Simulation summary

r2SCAN+rVV10 predicts that Y2GeSe4 [Fd-3m] has a ΔEf of -1.54 eV/atom.